According to r²SCAN, monoclinic La₃O₃(O₂)₂ (C2/m) (remark: the magnetic order is undecided) has a total magnetic moment per atom of 0.10 μ_B/atom.
At the r2SCAN+rVV10 level, tetragonal In₂GaAlAs₄ (I4̄) shows a total magnetic moment per atom of 0.00 μ_B/atom.
At the GGA-PBEsol level, cubic Ti₄Ge₃ (I4̄3d) shows a total magnetic moment per atom of 0.00 μ_B/atom.
According to HSE, CaY15In15SiO48 (P1) has a total magnetic moment per atom of 0.00 μ_B/atom.
According to r²SCAN, LaIr2Si2 (I4/mmm) has a total magnetic moment per atom of 0.00 μ_B/atom.
According to r2SCAN+rVV10, tetragonal K₂La₃Co₈Ge₈ (I4/mmm) has a total magnetic moment per atom of 0.00 μ_B/atom.
According to r2SCAN+U, monoclinic CsLiNi₁₂Sb₂O₁₈ (Cm) has a total magnetic moment per atom of 0.00 μ_B/atom.
At the r²SCAN level, trigonal Re₇CN₂ (P3m1) shows a total magnetic moment per atom of 0.00 μ_B/atom.
According to r²SCAN, Mn2Co8Ir10B (R3m) has a total magnetic moment per atom of 0.00 μ_B/atom.
At the r²SCAN level, tetragonal praseodymium oxyiodide (P4/nmm) (remark: 4f moments left out) shows a total magnetic moment per atom of 0.00 μ_B/atom.
At the r²SCAN level, B20 cobalt monosilicide (P2₁3) shows a total magnetic moment per atom of 0.00 μ_B/atom.
According to r²SCAN, Y3ThPa3Ge2Si11 (Pm) has a total magnetic moment per atom of 0.00 μ_B/atom.
At the r²SCAN level, monoclinic NaYBr₄ (P2/c) shows a total magnetic moment per atom of 0.00 μ_B/atom.
At the r²SCAN level, rhombohedral W₂O₃(BO₃)₂ (R3̄c) shows a total magnetic moment per atom of 0.00 μ_B/atom.
At the r²SCAN level, cubic Cs₃V₁₃O₂₈F₁₂ (I4̄3m) shows a total magnetic moment per atom of 0.00 μ_B/atom.
According to r²SCAN, triclinic tin tetraborate (P1̄) has a total magnetic moment per atom of 0.00 μ_B/atom.
At the r2SCAN+U level, K3WO5 (Cmc21) (remark: the magnetic order is undecided) shows a total magnetic moment per atom of 0.11 μ_B/atom.
According to r²SCAN, hexagonal KInB₂N₂ (P6₃/mmc) has a total magnetic moment per atom of 0.00 μ_B/atom.
According to r2SCAN+rVV10, tetragonal Ca₃CdO₄ (I4/mmm) has a total magnetic moment per atom of 0.00 μ_B/atom.
At the r²SCAN level, orthorhombic La₄Sn₂NF (Pmn2₁) shows a total magnetic moment per atom of 0.00 μ_B/atom.
According to r2SCAN+rVV10, Al3SbP2 (Cmc21) has a total magnetic moment per atom of 0.00 μ_B/atom.
According to r²SCAN, Be26GeS27 (F-43m) has a total magnetic moment per atom of 0.00 μ_B/atom.
At the r²SCAN level, tetragonal Mg₂Zn₂Te₃Se (P4̄m2) shows a total magnetic moment per atom of 0.00 μ_B/atom.
At the r2SCAN+rVV10 level, monoclinic AuVO₄ (P2₁/m) shows a total magnetic moment per atom of 0.00 μ_B/atom.